Zn2MgY2 [Cmmm] by r2SCAN meta-GGA → resistivity times mean free path along worst axis 16.0 ×10⁻¹⁶ Ω m²
In5Ag3Ba2 [P-4m2] by r2SCAN meta-GGA → interband ε2 (3 eV) 10, interband ε2 (5 eV) 4.0